ZnS0.1875Se0.5Te0.3125/Zn0.625Cd0.375S0.375Se0.625 heterostructure (substrate: GaAs(001)) by HSE06+SOC → ΔE_c (Zn0.625Cd0.375S0.375Se0.625 relative to ZnS0.1875Se0.5Te0.3125) -0.450 eV, ΔE_v (ZnS0.1875Se0.5Te0.3125 relative to Zn0.625Cd0.375S0.375Se0.625) 0.584 eV, computed bandgap of ZnS0.1875Se0.5Te0.3125 1.955 eV, computed bandgap of Zn0.625Cd0.375S0.375Se0.625 2.089 eV
InxAl1−xSb (x = 0.5625)/InxAl1−xSb (x = 0.75) heterostructure (substrate: In0.75Al0.25Sb(001)) by HSE06+SOC → ΔE_c (In0.75Al0.25Sb relative to In0.5625Al0.4375Sb) -0.199 eV, ΔE_v (In0.5625Al0.4375Sb relative to In0.75Al0.25Sb) -0.041 eV, computed bandgap of In0.5625Al0.4375Sb 0.769 eV, computed bandgap of In0.75Al0.25Sb 0.529 eV
GaP/AlAs0.0625P0.9375 on GaP(001) by HSE06+SOC → ΔE_c (AlAs0.0625P0.9375 relative to GaP) -0.613 eV, ΔE_v (GaP relative to AlAs0.0625P0.9375) 0.530 eV, computed bandgap of GaP 2.218 eV, computed bandgap of AlAs0.0625P0.9375 2.135 eV
Ba0.5Sr0.5TiO3/YInO3 on Ba0.5Sr0.5TiO3(001) by a dielectric-dependent hybrid+SOC (remark: this method failed a lab check: barrier for electrons) → ΔE_c (YInO3 relative to Ba0.5Sr0.5TiO3) 1.371 eV
InP/In0.9375Al0.0625As0.6875P0.3125 heterostructure (substrate: GaAs0.5625Sb0.4375(001)) by HSE06+SOC → ΔE_c (In0.9375Al0.0625As0.6875P0.3125 relative to InP) -0.235 eV, ΔE_v (InP relative to In0.9375Al0.0625As0.6875P0.3125) -0.384 eV, computed bandgap of InP 1.394 eV, computed bandgap of In0.9375Al0.0625As0.6875P0.3125 0.776 eV
β-Al0.75In0.5Ga0.75O3/β-Al0.25Ga1.75O3 on β-Ga2O3(010) by a dielectric-dependent hybrid+SOC → ΔE_c (β-Al0.25Ga1.75O3 relative to β-Al0.75In0.5Ga0.75O3) 0.264 eV, computed bandgap of β-Al0.75In0.5Ga0.75O3 4.960 eV, computed bandgap of β-Al0.25Ga1.75O3 5.240 eV
InxGa1−xP (x = 0.3125)/GaAs1−xPx (x = 0.875) heterostructure (substrate: AlP(001)) by HSE06+SOC → ΔE_c (GaAs0.125P0.875 relative to In0.3125Ga0.6875P) 0.068 eV, ΔE_v (In0.3125Ga0.6875P relative to GaAs0.125P0.875) 0.048 eV, computed bandgap of In0.3125Ga0.6875P 2.031 eV, computed bandgap of GaAs0.125P0.875 2.147 eV
InP/InxGa1−xAs (x = 0.625) heterostructure (substrate: GaAs0.1875Sb0.8125(001)) by HSE06+SOC → ΔE_c (In0.625Ga0.375As relative to InP) -0.419 eV, ΔE_v (InP relative to In0.625Ga0.375As) -0.367 eV, computed bandgap of InP 1.127 eV, computed bandgap of In0.625Ga0.375As 0.342 eV